near-interface V_N–F complex for h-BN on single-layer WSe2, 1.9 Å into the h-BN from interface 1 / HSE06+D3(BJ) (remark: one site in one model; includes a wider rearrangement of the stack; not checked against measurements) / binding energy (positive if bound) relative to interstitial F 3.3 Å into the h-BN (Fermi level at the VBM of monolayer WSe2): 3.26 eV